Simulation summary

CsAgHBr₃ (C2/m)
functional: r2SCAN+rVV10
first-neighbor distance r(H–Br): 1.46 angstrom
first-neighbor distance r(Ag–Br): 2.46 angstrom
first-neighbor distance r(Cs–Br): 3.59 angstrom